DFT results

According to HSE06 (relaxed in HSE06) + transition-state theory with r2SCAN prefactors, interstitial O in amorphous Ga-Zn oxide (Ga:Zn = 1:5) (mean over sites) (remark: a learned potential made the glass; not checked against measurements; it may sooner change its charge at most sites; a lower hop is often missed) has a log₁₀ of the minimum-barrier O–O bond-hopping rate to another pair of O (per s), charge 0, at 100 °C of -6.6, a log₁₀ of the minimum-barrier O–O bond-hopping rate to another pair of O (per s), charge 0, at 250 °C of -0.9 and a log₁₀ of the minimum-barrier O–O bond-hopping rate to another pair of O (per s), charge 0, at 400 °C of 2.2.
At the GGA-PBEsol level, the band of the Ga-O stretch of OH bonded to Ga (mixed with the Al-C stretch of CH3 bonded to Al; the higher in wavenumber of 2 such; 2 modes per cell) at the reacting site after the step O-H* + O-AlMe2* → (O)2AlMe* + CH4 (earlier: AlMe3 monomer binds at O-H and loses Me as CH4) on a-InGaZnO4 (6.9 OH/nm²) (lateral cell size 1.2 nm²) (remark: such values missed their lab check in r2SCAN+rVV10; one small patch, and a learned potential made the glass; another conformer than in r2SCAN+rVV10; the product may have lower forms) shows an intensity-weighted harmonic frequency ΣI_iω_i/ΣI_i of 677 cm-1.
At the r2SCAN+rVV10//rev-vdW-DF2 level, Rh(cod)Cp adsorbed on Rh(211) precovered with 7.9 NH per nm² (1.78 nm² cell, cod: 1,5-cyclooctadiene) (remark: the same calculation in rev-vdW-DF2 missed its lab check on clean surfaces; the slab's lower magnetic state isn't used) shows a formation energy (against Rh(cod)Cp(g)) of -1.28 eV.
According to rev-vdW-DF2, the band of the antisymmetric Zr-O stretch of O bonded to Hf and three Zr (mixed with the Zr-O stretch of O bonded to Hf and two Zr; one mode per cell) at the reacting site after the step HfCl3* → HfCl2* + Cl* (earlier: HfCl4 dissociates at its bond to Cl) on bare m-ZrO2(-111) (lateral cell size 1.3 nm²) (remark: not checked against measurements; the product may have lower forms; less sure, as it couples to atoms that were held) has an integrated IR absorption intensity per cell, polarised along the surface normal of 0.5 km/mol.
At the RPBE//rev-vdW-DF2 level, dissociation of adsorbed cyclo[CH(SiH2)CHCHCHCH] into cyclo[CH(SiH)CHCHCHCH]* and H* on Si/Ti-terminated Ti5Si3(0001) (remark: the program warned about an electronic state; the barrier may be too low, as DFT didn't follow the whole path) shows an activation energy (E_a) relative to the adsorbed reactant state of 0.66 eV.
At the r2SCAN+rVV10 level, a Ru atom occupying a Mg lattice site (Ru_Mg) in ordered Mg0.5Zn0.5Se [P-4m2] (alloy with an ordered atomic arrangement) shows a QTAIM charge of the Ru atom with the defect in the +2 charge state of 0.60 e, a QTAIM charge of the Ru atom with the defect in the +1 charge state of 0.56 e, a QTAIM charge of the Ru atom with the defect in the 0 charge state of 0.65 e and a QTAIM charge of the Ru atom with the defect in the -1 charge state of 0.35 e.
According to r²SCAN, an extra Na atom in amorphous Ru72B28 (relaxed from the largest voids, mean over sites) (remark: a learned potential made the glass) has a Na Bader charge at the local minimum of 0.76 e, a volume assigned to sodium at rest by Bader partitioning of the charge density of 6.6 Å^3, a magnetic moment of Na at rest (not at a saddle point) of 0 Bohr magnetons and a d_min(Na–X) at rest, X = any neighbouring atom of 2.47 Å.
At the harmonic transition-state theory on rev-vdW-DF2 level, H transfer from adsorbed SiH3CH3 to the surface, leaving adsorbed SiH2CH3, on Si-terminated C54-TiSi2(111) already bearing 1.7 C6H6 per square nanometer (simulation cell of 1.82 nm² in the surface plane) (remark: this method missed its lab check on clean surfaces' barriers; any barrier to entering the layer is left out) shows a common logarithm of the reaction probability per surface collision from the gas phase at 300 °C, layer blocking not included of -0.6.